DFT results

According to rev-vdW-DF2, Ba3ScZr2O9 (P-3m1) has a density of states within about 0.4 eV of the Fermi level of 0.587 states/eV per atom. According to DFT-PBEsol, intermetallic Fe₃PtNi₄ (I4/mmm) has a density of states within about 0.4 eV of the Fermi level of 0.846 states/eV per atom, a spin polarisation near the Fermi level of -54.30 % and a largest spin moment on one atom of 2.828 μB. At the DFT (LDA) level, Zr6VSb2 (P31m) shows a density of states within about 0.4 eV of the Fermi level of 0.905 states/eV per atom. According to HISS, HfNbCrN3 (C2/m) (remark: not the ground state) has a density of states within about 0.4 eV of the Fermi level of 0.105 states/eV per atom, a spin polarisation near the Fermi level of -6.14 % and a largest spin moment on one atom of 3.191 μB. According to DFT-PBEsol, La2Fe2Al2C (C2/m) has a density of states within about 0.4 eV of the Fermi level of 0.771 states/eV per atom. At the DFT-HSE06 level, intermetallic Mg₂Zr₄In₉Pb (Cm) (short dopant–dopant distance) shows a density of states within about 0.4 eV of the Fermi level of 0.404 states/eV per atom. According to rVV10, niobium palladium silicide (NbPdSi) (Pnma) has a density of states within about 0.4 eV of the Fermi level of 0.569 states/eV per atom. At the HSE12 level, Zn substituting for Fe (site 3 of 3) in MnFe3B4 (Pmm2) (1 in 12) shows a density of states within about 0.4 eV of the Fermi level of 0.209 states/eV per atom, a spin polarisation near the Fermi level of -13.87 %, a net spin moment of the cell of 35.65 μB and a largest spin moment on one atom of 2.967 μB. According to HISS, a Ru atom occupying a Ta lattice site (Ru_Ta) (6-fold site) in Ta₄AlC₃ MAX phase (12.5% Ru-doped) has a density of states within about 0.4 eV of the Fermi level of 0.251 states/eV per atom. At the HISS level, strontium tin germanide (Sr₂SnGe₂) (P4/mbm) shows a density of states within about 0.4 eV of the Fermi level of 0.350 states/eV per atom. At the r2SCAN+rVV10 level, 1T-platinum diselenide (P3̄m1) shows a density of states within about 0.4 eV of the Fermi level of 0.205 states/eV per atom. At the rVV10 level, Mo3VS6Se2 (Cm) shows a density of states within about 0.4 eV of the Fermi level of 0.382 states/eV per atom. According to DFT-HSE06, In substituting for Si in CoSi4 (I4/mmm) (1 in 20) has a density of states within about 0.4 eV of the Fermi level of 0.204 states/eV per atom. At the DFT-PBEsol level, a Ti atom occupying a Sn lattice site (Ti_Sn) in intermetallic IrSn (P3̄m1) (1 out of 18) shows a density of states within about 0.4 eV of the Fermi level of 0.455 states/eV per atom. According to r2SCAN+SOC, Y3NiSn5 (P31m) has a density of states within about 0.4 eV of the Fermi level of 0.569 states/eV per atom. According to OFR2, Pd8PtTe6 (Cm) (close pair) has a density of states within about 0.4 eV of the Fermi level of 0.563 states/eV per atom.